- orthorhombic NiCu₄Zn [Cmmm], (131) surface plane: r2SCAN meta-GGA adsorption energy of whole H2 in r2SCAN -0.47 eV
- monoclinic Mg₃Rh₂Cu₂CdSb₄ [Pm], (100) surface plane: r2SCAN meta-GGA adsorption energy of whole H2 in r2SCAN -0.30 eV